Relaxed structures from a DFT study of these cases:
- an Al vacancy with added 3 H near the interface of amorphous Al2O3 on amorphous InGaZnO4
- an Al vacancy near the interface of amorphous Al2O3 on amorphous InGaZnO4

They can include metastable forms and reference structures, such as a clean host or a free molecule. Learned potentials proposed many of the starting structures, and made any amorphous part.

A periodic cell (Al51Ga20H3In20O158Zn20), relaxed in r2SCAN:
272
Lattice="11 0 0 0 11 0 0 0 25.6374" pbc="T T T"
O 7.563 9.484 0.212
O 0.261 9.909 0.233
Ga 8.28 3.755 0.324
In 2.553 3.937 0.506
Zn 6.934 0.253 0.681
Zn 3.533 0.533 0.669
O 5.684 7.186 0.654
Ga 5.67 5.297 1.079
O 8.948 5.328 1.108
In 3.552 7.509 1.08
O 1.368 7.717 1.132
In 9.396 9.085 1.05
O 5.822 3.219 1.171
In 10.934 6.135 1.185
O 3.816 5.383 1.304
O 3.061 2.186 1.644
O 9.068 2.653 1.6
Zn 10.972 2.873 1.645
O 3.329 9.805 1.585
O 0.388 0.951 1.738
Zn 1.451 9.648 1.84
O 0.918 4.449 2.18
O 5.806 0.278 2.34
O 8.781 10.599 2.448
O 9.633 7.542 2.524
Ga 5.783 2.109 2.572
O 6.364 5.536 2.86
Zn 8.424 5.817 2.971
Ga 10.354 0.286 3.097
O 4.269 7.684 3.083
Ga 2.822 2.003 3.444
Zn 8.848 2.862 3.507
O 0.392 9.719 3.497
In 4.243 9.862 3.49
O 1.029 6.688 3.687
O 7.152 2.081 3.81
O 4.576 2.662 3.89
Zn 4.968 4.676 3.979
Ga 1.309 4.847 3.981
Ga 10.729 7.97 3.958
In 7.357 10.908 4.11
O 2.872 0.335 4.157
O 9.361 4.535 4.246
Zn 2.851 7.089 4.264
In 6.002 7.304 4.289
O 1.605 2.982 4.364
O 6.008 9.37 4.44
O 10.093 1.455 4.49
O 3.182 5.161 4.561
O 7.916 6.861 4.941
O 2.923 8.805 5.115
Zn 1.573 10.165 5.07
O 8.761 10.05 5.44
Ga 5.693 2.41 5.506
O 6.158 4.215 5.529
Zn 0.122 2.931 5.681
O 10.642 8.114 5.754
O 6.563 0.874 5.916
O 0.841 4.9 5.909
In 8.28 4.967 5.949
O 5.02 6.793 6.106
In 2.782 4.047 6.399
In 9.752 0.519 6.484
In 8.65 8.211 6.534
O 4.126 2.329 6.589
Zn 0.276 6.537 6.746
O 0.797 10.722 6.764
In 3.841 8.277 6.923
O 9.724 2.607 7.04
Zn 2.733 0.909 7.115
O 1.494 2.518 7.197
O 9.385 6.291 7.342
O 4.093 10.377 7.301
Zn 5.648 5.365 7.356
O 1.695 7.679 7.638
In 6.332 10.797 7.631
O 7.003 8.769 7.68
O 7.445 4.418 7.777
Ga 0.79 9.296 7.976
O 8.422 0.39 8.133
O 3.985 4.5 8.057
In 8.073 2.541 8.503
O 6.068 1.885 8.632
Ga 4.395 2.685 8.562
O 10.111 9.052 8.726
In 0.225 3.034 8.805
Zn 8.536 5.55 9.01
O 4.171 8.276 8.999
O 3.321 1.146 9.111
O 5.95 6.056 9.245
Ga 3.884 10.172 9.245
O 1.958 9.743 9.408
O 10.953 1.124 9.584
O 9.425 3.83 9.649
Zn 2.25 7.575 9.597
In 6.317 8.122 9.553
O 5.73 10.363 9.683
In 9.366 10.899 9.986
Zn 1.668 0.522 10.115
O 1.618 3.917 10.062
O 8.353 7.076 10.212
Ga 4.649 5.261 10.256
Ga 9.992 7.945 10.311
O 4.494 3.401 10.381
Zn 6.098 1.192 10.52
O 0.482 6.92 10.453
O 8.074 1.502 10.553
O 3.191 6.375 10.759
Ga 2.869 3.034 11.193
O 9.884 9.459 11.414
In 1.2 5.336 11.636
O 2.191 1.427 11.696
In 9.059 2.941 11.667
O 6.057 8.249 11.656
O 3.608 9.344 11.794
Zn 7.261 6.358 11.879
Ga 4.35 7.444 11.945
O 5.349 5.752 12.005
O 5.224 1.028 12.151
O 10.923 3.415 12.364
O 8.082 4.614 12.411
Zn 5.429 10.042 12.472
O 2.72 4.198 12.612
O 10.163 0.761 12.816
Ga 0.862 1.523 12.916
H 9.427 6.676 12.901
O 8.688 7.277 13.11
Ga 2.479 9.096 13.239
Ga 10.561 9.888 13.158
Zn 4.366 4.717 13.434
O 0.687 8.357 13.401
O 3.339 7.354 13.466
O 7.846 2.13 13.62
O 0.237 5.667 13.582
Ga 5.983 1.677 13.672
O 1.404 10.744 13.734
O 5.826 3.571 13.953
Al 7.612 3.967 13.998
Al 10.956 3.989 14.142
O 6.376 10.564 14.082
O 0.87 2.472 14.426
Al 0.563 7.055 14.598
O 9.614 9.992 14.774
In 9.229 1.107 14.853
O 9.321 3.75 14.887
Ga 8.407 6.946 14.883
O 7.29 5.512 14.987
O 3.148 9.293 15.049
O 4.026 5.615 15.295
Al 3.662 7.507 15.28
H 7.789 9.229 15.252
O 5.54 7.522 15.443
O 5.263 1.487 15.472
Al 1.934 10.49 15.463
O 1.915 6.777 15.64
O 10.098 7.312 15.663
Al 6.117 10.982 15.743
O 2.992 3.392 15.876
Al 5.699 5.763 15.877
O 7.938 8.538 15.945
O 0.589 4.283 16.048
Al 1.375 2.509 16.126
Al 2.402 5.065 16.058
O 7.78 0.384 16.296
O 2.216 0.966 16.3
Al 9.952 9.054 16.287
O 0.646 9.615 16.337
Al 4.568 2.82 16.408
O 10.494 1.866 16.558
Al 9.775 3.553 16.694
O 5.679 4.175 16.797
O 5.47 9.77 16.825
H 9.403 5.983 16.946
Al 6.363 8.181 16.896
O 9 5.156 17.249
O 8.029 2.93 17.271
O 6.688 6.383 17.417
O 3.824 7.697 17.352
Al 7.23 4.489 17.593
Al 7.833 1.264 17.816
O 2.437 5.242 17.839
Al 4.167 9.317 17.894
O 2.779 10.261 17.861
O 4.272 2.03 17.963
Al 1.103 9.637 18.042
Al 2.683 1.108 18.139
O 1.516 2.567 18.071
O 10.02 9.115 18.262
Al 2.649 6.887 18.384
O 10.315 3.522 18.537
Al 10.845 1.788 18.643
O 1.29 7.996 18.589
O 6.763 8.535 18.645
O 6.432 0.581 18.653
Al 1.118 4.305 18.663
O 0.725 0.156 18.844
O 9.246 0.89 18.795
O 0.083 5.762 18.89
Al 7.198 6.835 19.151
O 7.482 4.768 19.343
Al 9.43 5.036 19.275
Al 10.659 7.444 19.27
O 8.933 6.865 19.365
Al 5.093 1.562 19.492
Al 9.469 10.322 19.563
O 4.566 9.343 19.665
Al 6.373 9.995 19.762
O 3.316 0.938 19.913
O 3.402 6.751 19.976
O 5.92 6.407 20.328
O 0.434 1.906 20.448
O 1.848 4.251 20.356
O 5.987 2.828 20.468
O 7.994 10.159 20.464
Al 0.942 0.182 20.705
Al 6.149 4.646 20.787
Al 4.824 7.775 20.766
O 2.071 9.767 20.843
O 5.556 0.37 20.884
Al 3.751 10.505 20.945
O 9.766 4.707 20.978
O 0.101 7.483 20.992
O 10.429 10.297 21.023
Al 2.924 5.475 21.088
Al 1.275 2.993 21.484
O 6.207 8.769 21.456
O 4.356 4.574 21.642
Al 6.587 1.671 21.826
Al 0.045 5.791 21.84
Al 1.66 8.179 21.776
O 3.596 8.241 22.026
Al 7.589 9.623 22.107
O 1.802 6.286 22.183
O 8.251 2.352 22.26
O 7.174 4.874 22.305
Al 8.852 4.202 22.42
O 0.962 0.451 22.517
O 2.669 2.446 22.502
O 0.433 3.977 22.654
Al 10.581 10.22 22.846
O 3.851 10.934 22.758
Al 4.12 3.363 22.922
O 6.979 0.102 22.994
O 9.044 9.074 22.977
O 5.593 2.401 23.13
O 9.765 5.946 23.102
Al 2.436 0.838 23.297
O 0.749 8.854 23.27
O 5.005 6.435 23.603
Al 6.559 5.762 23.721
Al 4.128 7.906 23.651
Al 5.339 10.828 23.738
Al 9.254 7.467 23.773
Al 8.689 1.72 23.878
O 9.979 0.522 24.174
O 9.297 3.546 24.214
O 7.559 7.168 24.201
Al 0.086 3.931 24.346
O 5.343 9.124 24.252
O 4.036 3.472 24.687
O 2.807 8.047 24.77
O 2.125 0.524 24.958
Al 5.693 2.641 25.025
Al 1.023 8.391 25.014
O 6.678 4.605 25.1
O 5.181 0.807 25.225
O 7.484 1.95 25.18
O 0.974 5.148 25.227
O 10.248 7.664 25.23
Al 6.54 8.227 25.208
O 0.566 2.565 25.346
Al 0.421 0.735 25.501

A periodic cell (Al51Ga20H3In20O158Zn20), relaxed in r2SCAN:
272
Lattice="11 0 0 0 11 0 0 0 25.6374" pbc="T T T"
Ga 8.288 3.748 0.342
O 7.589 9.499 0.251
O 0.279 9.929 0.256
In 2.573 3.958 0.516
Zn 6.92 0.258 0.687
Zn 3.554 0.549 0.679
O 5.71 7.196 0.657
Ga 5.697 5.312 1.097
O 8.98 5.322 1.101
In 3.586 7.529 1.087
O 1.4 7.733 1.138
In 9.424 9.111 1.092
O 5.867 3.231 1.197
In 10.961 6.149 1.18
O 3.842 5.4 1.328
O 3.09 2.208 1.64
O 9.067 2.65 1.632
O 3.367 9.81 1.583
Zn 10.971 2.885 1.665
O 0.403 0.966 1.768
Zn 1.491 9.669 1.838
O 0.933 4.455 2.183
O 5.811 0.292 2.338
O 9.67 7.532 2.528
Ga 5.826 2.112 2.595
O 8.828 10.57 2.563
O 6.407 5.561 2.875
Zn 8.46 5.805 2.959
O 4.357 7.715 3.088
Ga 10.401 0.308 3.157
Ga 2.87 2.025 3.438
Zn 8.876 2.842 3.546
O 0.438 9.722 3.492
In 4.338 9.9 3.461
O 1.098 6.698 3.666
O 7.174 2.062 3.853
O 4.616 2.685 3.901
Ga 10.787 7.963 3.94
Zn 5.006 4.704 3.992
Ga 1.35 4.855 3.97
O 2.949 0.355 4.14
Zn 2.912 7.112 4.241
O 9.354 4.539 4.253
In 6.078 7.345 4.31
In 7.464 10.943 4.252
O 1.655 2.991 4.368
O 6.078 9.421 4.48
O 10.111 1.459 4.555
O 3.216 5.186 4.569
O 7.977 6.914 4.981
Zn 1.641 10.184 5.008
O 2.995 8.829 5.091
Ga 5.707 2.43 5.534
O 6.175 4.231 5.541
Zn 0.109 2.898 5.648
O 10.713 8.115 5.726
O 8.825 10.138 5.653
O 0.836 4.886 5.872
In 8.276 5.002 5.946
O 6.642 0.957 6.031
O 5.093 6.794 6.125
In 2.775 4.048 6.378
O 4.121 2.346 6.594
In 8.748 8.241 6.609
Zn 0.325 6.531 6.702
O 0.945 10.753 6.729
In 9.849 0.503 6.798
In 3.935 8.311 6.876
Zn 2.738 0.927 7.063
O 9.695 2.625 7.083
O 1.475 2.54 7.184
O 9.447 6.266 7.338
O 4.152 10.41 7.29
Zn 5.628 5.362 7.407
O 1.814 7.637 7.58
O 6.99 8.787 7.661
In 6.393 10.827 7.705
O 7.419 4.464 7.783
Ga 0.926 9.263 7.85
O 3.946 4.515 8.071
O 8.402 0.432 8.39
O 10.184 9.011 8.377
In 8.007 2.588 8.54
Ga 4.315 2.723 8.592
O 5.994 1.956 8.697
In 0.167 3.071 8.755
Zn 8.547 5.542 8.988
O 4.185 8.3 8.976
O 3.284 1.161 9.103
Ga 3.879 10.209 9.192
O 10.92 1.054 9.311
O 5.916 6.026 9.359
O 1.98 9.732 9.383
Zn 2.327 7.537 9.55
In 6.271 8.117 9.491
O 9.395 3.863 9.67
O 5.687 10.392 9.748
Ga 10.025 8.026 9.934
Zn 1.608 0.535 10.02
O 1.53 3.975 10.017
O 8.373 7.213 9.962
O 0.477 6.992 10.314
In 9.367 0.249 10.391
Ga 4.625 5.258 10.378
Zn 5.965 1.263 10.543
O 4.34 3.418 10.481
O 7.909 1.729 10.681
O 3.253 6.451 10.837
Ga 2.66 3.071 11.237
O 9.819 9.39 11.213
In 0.928 5.371 11.538
O 1.948 1.448 11.645
O 6.162 8.212 11.654
In 8.875 3.191 11.77
Zn 7.656 6.896 11.777
O 3.739 9.341 11.946
Ga 4.386 7.493 12.043
O 7.799 4.939 12.081
O 5.261 5.752 12.248
O 5.268 1.025 12.257
O 10.726 3.692 12.332
O 10.011 0.792 12.512
Zn 5.527 10.079 12.491
O 2.388 4.249 12.626
Ga 0.784 1.167 13.037
H 9.76 6.598 13.028
O 9.132 7.35 12.985
Ga 10.164 8.957 12.977
Al 6.512 4.9 13.221
Ga 2.536 9.145 13.345
O 0.823 8.277 13.388
O 7.798 2.37 13.633
Zn 3.798 4.973 13.598
O 0.252 5.736 13.595
O 3.387 7.313 13.575
Ga 5.911 1.972 13.658
O 5.375 3.702 13.746
O 1.593 10.737 13.856
O 6.675 10.485 14.048
Al 0.135 4.01 14.081
In 8.636 0.541 14.213
O 0.784 2.391 14.349
H 8.679 3.485 14.493
O 9.603 9.744 14.528
Al 0.684 7.031 14.661
O 7.154 5.595 14.763
O 9.422 4.015 14.919
O 3.186 9.277 15.147
H 7.85 8.768 15.246
O 5.333 1.476 15.387
O 4.044 5.643 15.438
Al 3.705 7.533 15.416
Ga 8.843 5.923 15.493
O 5.562 7.56 15.504
O 10.172 7.224 15.62
Al 1.964 10.467 15.61
Al 6.17 10.94 15.696
O 3.021 3.382 15.842
O 1.975 6.796 15.752
O 0.713 4.33 15.899
Al 5.735 5.798 15.956
Al 1.328 2.515 16.098
O 7.837 0.336 16.213
Al 2.421 5.05 16.157
O 8.053 8.534 16.171
Al 9.876 8.95 16.188
O 2.211 1.01 16.328
O 0.537 9.619 16.335
Al 4.577 2.778 16.394
O 10.612 1.958 16.688
O 5.733 4.118 16.739
Al 9.689 3.454 16.832
O 5.493 9.789 16.817
Al 6.441 8.196 16.931
O 8.867 5.091 17.136
O 8.011 2.809 17.318
O 6.664 6.349 17.445
O 3.864 7.689 17.41
Al 7.225 4.367 17.657
O 2.736 10.213 17.749
Al 7.9 1.136 17.778
O 4.311 1.961 17.926
O 2.46 5.234 17.916
Al 4.175 9.334 17.888
O 1.574 2.637 18.127
Al 1.02 9.616 18.057
Al 2.652 1.103 18.154
Al 2.67 6.894 18.428
O 10.095 9.094 18.384
O 6.484 0.527 18.648
Al 10.887 1.803 18.611
O 10.288 3.554 18.595
O 1.32 7.993 18.615
Al 1.136 4.313 18.747
O 6.766 8.514 18.687
O 0.828 0.2 18.839
O 9.306 0.827 18.779
O 0.089 5.767 18.903
Al 7.202 6.804 19.16
Al 9.437 5.067 19.301
Al 10.668 7.45 19.285
O 7.491 4.744 19.375
O 8.932 6.855 19.386
Al 5.129 1.527 19.472
Al 9.478 10.296 19.615
O 4.566 9.353 19.663
Al 6.389 9.974 19.789
O 3.353 0.913 19.894
O 3.415 6.754 20.023
O 5.93 6.396 20.349
O 1.844 4.282 20.431
O 0.448 1.924 20.454
O 5.986 2.82 20.465
O 8.005 10.154 20.503
Al 0.961 0.206 20.713
Al 6.153 4.639 20.816
Al 4.837 7.774 20.776
O 5.583 0.366 20.888
O 2.078 9.783 20.864
O 9.778 4.734 21.008
O 0.117 7.483 21.013
Al 3.765 10.497 20.957
Al 2.939 5.492 21.148
O 10.454 10.322 21.051
Al 1.275 2.991 21.523
O 6.212 8.774 21.471
O 4.374 4.576 21.672
Al 6.601 1.673 21.827
Al 1.67 8.196 21.795
Al 0.063 5.801 21.871
O 3.615 8.274 22.037
Al 7.596 9.62 22.138
O 1.818 6.311 22.237
O 8.263 2.357 22.268
O 7.186 4.875 22.327
Al 8.867 4.207 22.438
O 0.977 0.482 22.531
O 2.685 2.453 22.524
O 0.433 3.978 22.685
O 3.869 10.948 22.769
Al 4.139 3.361 22.94
Al 10.599 10.243 22.866
O 6.998 0.111 23.012
O 9.062 9.086 22.999
O 5.611 2.399 23.14
O 9.791 5.955 23.143
Al 2.453 0.846 23.315
O 0.766 8.88 23.289
O 5.024 6.46 23.604
Al 6.574 5.778 23.736
Al 4.153 7.935 23.658
Al 5.356 10.851 23.746
Al 9.278 7.481 23.797
Al 8.697 1.724 23.887
O 9.993 0.534 24.194
O 9.302 3.548 24.232
O 7.579 7.183 24.216
O 5.374 9.147 24.267
Al 0.087 3.943 24.373
O 4.062 3.486 24.705
O 2.834 8.075 24.78
O 2.137 0.539 24.977
Al 5.715 2.659 25.041
Al 1.047 8.412 25.028
O 6.688 4.617 25.113
O 5.194 0.826 25.233
O 7.498 1.956 25.195
O 1.001 5.158 25.234
Al 6.57 8.247 25.224
O 10.27 7.687 25.254
O 0.569 2.579 25.373
Al 0.434 0.752 25.524

A periodic cell (Al51Ga20H3In20O158Zn20), relaxed in HSE06:
272
Lattice="11 0 0 0 11 0 0 0 25.6374" pbc="T T T"
O 7.57 9.467 0.216
O 0.256 9.912 0.235
Ga 8.299 3.757 0.307
In 2.578 3.954 0.495
O 5.697 7.197 0.645
Zn 6.914 0.23 0.659
Zn 3.532 0.552 0.673
In 9.4 9.078 1.04
Ga 5.681 5.311 1.065
O 8.982 5.327 1.081
In 3.574 7.522 1.058
O 1.387 7.717 1.116
O 5.831 3.225 1.167
In 10.954 6.136 1.153
O 3.83 5.402 1.281
O 3.055 2.211 1.642
O 9.079 2.68 1.605
Zn 10.988 2.887 1.619
O 3.335 9.82 1.589
O 0.388 0.959 1.726
Zn 1.458 9.651 1.822
O 0.921 4.471 2.18
O 5.817 0.291 2.331
O 9.657 7.541 2.506
O 8.797 10.576 2.462
Ga 5.807 2.114 2.562
O 6.375 5.563 2.848
Zn 8.44 5.811 2.933
Ga 10.363 0.29 3.079
O 4.289 7.703 3.059
Ga 2.845 2.02 3.441
Zn 8.857 2.861 3.512
O 0.406 9.727 3.485
In 4.253 9.878 3.475
O 1.059 6.705 3.69
O 7.161 2.072 3.811
O 4.601 2.671 3.876
Ga 10.751 7.975 3.933
Zn 4.996 4.68 3.973
Ga 1.344 4.866 3.967
In 7.369 10.912 4.106
O 2.897 0.352 4.152
O 9.328 4.55 4.247
Zn 2.88 7.103 4.241
In 6.013 7.331 4.264
O 1.634 3.005 4.357
O 6.018 9.388 4.403
O 10.115 1.457 4.476
O 3.209 5.174 4.557
O 7.904 6.9 4.951
Zn 1.59 10.17 5.048
O 2.95 8.819 5.098
Ga 5.721 2.419 5.489
O 6.179 4.224 5.522
O 8.75 10.074 5.459
Zn 0.149 2.955 5.673
O 10.633 8.123 5.723
O 6.58 0.883 5.915
O 0.869 4.921 5.894
In 8.271 5.02 5.932
O 5.048 6.833 6.088
In 2.804 4.062 6.38
In 9.776 0.529 6.462
In 8.658 8.229 6.517
O 4.158 2.355 6.57
Zn 0.29 6.564 6.721
O 0.805 10.73 6.741
In 3.859 8.299 6.896
O 9.774 2.59 7.042
Zn 2.775 0.946 7.08
O 1.527 2.545 7.182
Zn 5.658 5.388 7.342
O 9.393 6.327 7.328
O 4.134 10.401 7.25
O 1.722 7.712 7.617
In 6.384 10.823 7.632
O 7.068 8.811 7.732
O 7.484 4.437 7.758
O 4.005 4.511 8.022
Ga 0.821 9.322 7.968
O 8.463 0.421 8.126
In 8.117 2.567 8.48
Ga 4.435 2.716 8.54
O 6.114 1.929 8.624
O 10.156 9.068 8.733
In 0.267 3.024 8.791
Zn 8.577 5.568 8.995
O 4.209 8.319 8.96
O 3.357 1.182 9.078
O 5.979 6.085 9.224
Ga 3.908 10.214 9.156
O 2.007 9.786 9.37
O 0.009 1.139 9.607
O 9.47 3.829 9.624
Zn 2.288 7.591 9.577
In 6.328 8.133 9.558
O 5.722 10.422 9.67
O 1.642 3.927 10.044
In 9.419 10.915 9.95
Zn 1.732 0.548 10.133
Ga 4.718 5.29 10.283
O 8.403 7.058 10.265
Ga 10.038 7.946 10.309
O 4.533 3.43 10.364
O 0.529 6.923 10.418
Zn 6.162 1.223 10.505
O 8.129 1.513 10.546
O 3.265 6.419 10.742
Ga 2.898 3.08 11.177
O 9.907 9.477 11.379
In 9.156 2.924 11.636
In 1.191 5.329 11.618
O 6.011 8.377 11.627
O 2.268 1.457 11.714
O 3.523 9.356 11.826
Zn 7.397 6.286 11.923
Ga 4.363 7.493 11.921
O 5.438 5.83 11.988
O 5.334 1.028 12.195
O 10.983 3.429 12.338
Zn 5.303 10.112 12.345
O 8.135 4.545 12.423
O 2.795 4.269 12.557
O 10.216 0.841 12.774
Ga 0.938 1.52 12.942
Ga 10.617 9.928 13.08
O 0.714 8.343 13.343
Ga 2.466 9.073 13.298
Zn 4.368 4.891 13.444
O 8.123 7.512 13.36
O 0.367 5.619 13.543
O 3.478 7.377 13.509
Ga 5.899 1.894 13.659
O 7.776 2.087 13.674
O 1.368 10.733 13.787
O 5.821 3.691 13.931
H 8.902 7.247 13.887
Al 7.67 3.919 14.005
Al 10.997 3.992 14.126
O 6.263 10.11 14.175
O 0.95 2.513 14.41
Ga 7.099 8.529 14.463
O 9.47 10.002 14.515
Al 0.531 7.024 14.55
In 9.257 1.12 14.842
O 9.361 3.69 14.854
O 7.285 5.346 15.096
O 3.054 9.253 15.108
H 8.022 5.947 15.231
Al 3.614 7.498 15.333
O 5.254 1.418 15.371
O 4.086 5.673 15.373
O 10.06 7.287 15.427
O 5.726 7.558 15.426
O 1.912 6.74 15.586
Al 1.824 10.427 15.583
Al 6.135 10.931 15.766
O 3.024 3.397 15.866
Al 9.749 8.931 15.909
O 0.599 4.275 16.049
Al 5.728 5.747 15.991
Al 1.384 2.513 16.13
Al 2.395 5.056 16.064
O 7.753 0.465 16.237
O 7.978 8.661 16.162
O 2.178 0.954 16.292
Al 4.561 2.755 16.418
O 0.374 9.657 16.353
O 10.502 1.868 16.523
Al 9.802 3.561 16.687
O 5.681 4.105 16.841
H 9.288 5.988 16.812
O 5.488 9.741 16.892
Al 6.527 8.203 17.05
O 8.999 5.159 17.232
O 8.07 2.909 17.294
O 3.851 7.649 17.297
O 6.635 6.356 17.49
Al 7.252 4.437 17.62
O 2.658 10.145 17.733
Al 7.87 1.238 17.814
O 2.437 5.229 17.834
O 4.256 1.891 17.917
Al 4.11 9.289 17.862
Al 2.596 1.01 18.14
O 1.525 2.571 18.061
Al 0.899 9.576 18.072
Al 2.666 6.867 18.373
O 10.329 3.522 18.527
O 1.315 7.944 18.569
O 10.155 9.096 18.643
O 6.472 0.566 18.669
Al 10.865 1.789 18.653
Al 1.137 4.293 18.683
O 0.819 0.202 18.837
O 9.287 0.85 18.786
O 6.792 8.487 18.786
O 0.12 5.74 18.995
Al 7.22 6.765 19.225
Al 9.462 5.027 19.29
Al 10.669 7.448 19.335
O 7.484 4.739 19.366
O 8.948 6.808 19.402
Al 5.078 1.507 19.473
O 4.539 9.325 19.636
Al 9.451 10.335 19.68
Al 6.363 9.98 19.808
O 3.306 0.87 19.889
O 3.45 6.724 19.951
O 1.909 4.221 20.355
O 5.939 6.378 20.395
O 0.452 1.923 20.453
O 5.955 2.798 20.464
O 7.964 10.218 20.538
Al 0.955 0.2 20.724
Al 6.141 4.61 20.81
Al 4.838 7.762 20.75
O 5.531 0.349 20.886
O 2.041 9.754 20.867
O 9.771 4.67 20.999
Al 3.732 10.458 20.951
Al 2.949 5.47 21.079
O 0.087 7.481 21.058
O 10.415 10.402 21.109
Al 1.31 2.99 21.49
O 6.188 8.786 21.468
O 4.372 4.571 21.664
Al 6.577 1.651 21.817
Al 0.057 5.771 21.841
Al 1.646 8.175 21.793
O 3.603 8.244 22.007
Al 7.577 9.621 22.148
O 1.825 6.284 22.162
O 8.237 2.337 22.258
O 7.172 4.847 22.323
Al 8.844 4.18 22.421
O 0.985 0.48 22.541
O 2.698 2.438 22.508
O 0.482 3.988 22.652
O 3.848 10.918 22.764
Al 4.138 3.356 22.926
Al 10.594 10.249 22.882
O 6.973 0.106 23.014
O 9.046 9.076 22.995
O 5.597 2.381 23.135
O 9.785 5.929 23.116
Al 2.456 0.842 23.311
O 0.756 8.871 23.288
O 5.026 6.46 23.617
Al 4.141 7.924 23.633
Al 6.57 5.765 23.72
Al 5.334 10.839 23.733
Al 9.278 7.462 23.762
Al 8.681 1.713 23.87
O 9.977 0.528 24.187
O 9.31 3.531 24.198
O 7.578 7.166 24.187
O 5.356 9.135 24.247
Al 0.098 3.929 24.33
O 4.057 3.475 24.689
O 2.824 8.06 24.762
O 2.13 0.527 24.968
Al 5.705 2.638 25.025
Al 1.035 8.402 25.015
O 6.695 4.62 25.109
O 5.183 0.809 25.226
O 7.492 1.957 25.181
O 0.996 5.128 25.226
O 10.264 7.665 25.226
Al 6.55 8.22 25.185
O 0.567 2.566 25.333
Al 0.424 0.742 25.496
